Calculations on C4 Hf3 Nb1 [Pm3̄m, no. 221] with PET-OMAD-S (machine-learned potential) yield a S-wave velocity of the polycrystalline material of 3.735 km s⁻¹ and an elastic Debye temperature θD of 539.6 K.